r2SCAN gives Ni₄YSb₂ (space group No. 136) an ε2^inter(3 eV) of 9.8 and an ε2^inter(5 eV) of 8.1.